First-principles data

Formula & Symmetry & System & Method & Result \\
\hline
tetragonal TiTa$_5$Pt$_2$ & P$\bar{4}$m2, no. 115 & V$_\text{Ti}$[0], 32-atom host supercell & HSE03 & density of states within about 0.4 eV of the Fermi level 0.584 states/eV per atom \\
rhombohedral YNiCuZn & R3m, no. 160 & Y$_\text{Cu}$[0], 32-atom host supercell & HSE06 & density of states within about 0.4 eV of the Fermi level 0.499 states/eV per atom \\
L12 TiPd$_3$ & - & Ru$_\text{Ti}$, 1 out of 8 & PBEsol & density of states within about 0.4 eV of the Fermi level 0.481 states/eV per atom; spin polarisation near the Fermi level -14.74 %; net spin moment of the cell 3.901 μB; largest spin moment on one atom 2.162 μB \\
tetragonal Cu$_5$AlP & P4/mmm, no. 123 & As$_\text{P}$, 1 out of 4 & r²SCAN & density of states within about 0.4 eV of the Fermi level 0.295 states/eV per atom \\
tetragonal Ba$_2$Cd & I4/mmm, no. 139 & In$_\text{Cd}$, 1 out of 9 & HSE06 & density of states within about 0.4 eV of the Fermi level 0.845 states/eV per atom \\
YIn3Te4 & R-3m & neutral In vacancy (site 1 of 2), 32-atom cell & r2SCAN+SOC & density of states within about 0.4 eV of the Fermi level 0.302 states/eV per atom \\
tetragonal SrZn$_3$Ga & I4mm, no. 107 & - & HSE06 & density of states within about 0.4 eV of the Fermi level 0.385 states/eV per atom \\
h-ScRuSi & - & Ga$_\text{Si}$ (9-fold site), 1 out of 9 & PBEsol & density of states within about 0.4 eV of the Fermi level 0.313 states/eV per atom \\
orthorhombic Ta$_5$MoIr$_6$ & Amm2, no. 38 & distant dopant pair & HSE06 & density of states within about 0.4 eV of the Fermi level 0.571 states/eV per atom \\
orthorhombic TiNbO$_4$ & Pmma, no. 51 & - & TASK & density of states within about 0.4 eV of the Fermi level 0.285 states/eV per atom; spin polarisation near the Fermi level 91.81 %; largest spin moment on one atom 0.613 μB \\
orthorhombic HfWSi & Pnma, no. 62 & - & PBEsol & density of states within about 0.4 eV of the Fermi level 0.396 states/eV per atom \\
Ti2TaMo2 & R-3m & neutral Ta-on-Ti antisite, 35-atom cell & r²SCAN & density of states within about 0.4 eV of the Fermi level 1.031 states/eV per atom \\
cubic LiZrCu$_4$ & F$\bar{4}$3m, no. 216 & - & rSCAN & density of states within about 0.4 eV of the Fermi level 0.511 states/eV per atom \\
trigonal HfNi$_2$As$_2$ & P$\bar{3}$m1, no. 164 & V$_\text{As}$[0], 30-atom host supercell & HSE06 & density of states within about 0.4 eV of the Fermi level 0.403 states/eV per atom \\
tetragonal Sc$_4$ZrPd$_5$ & P4/mmm, no. 123 & Mg$_\text{Sc}$ (site 2 of 2), 5% Mg-doped & HSE06 & density of states within about 0.4 eV of the Fermi level 0.592 states/eV per atom \\
hexagonal Pt$_2$Sn$_3$ & P6$_3$/mmc, no. 194 & Cd$_\text{Sn}$ (10-fold site), 16.7% Cd-doped & r²SCAN & density of states within about 0.4 eV of the Fermi level 0.295 states/eV per atom \\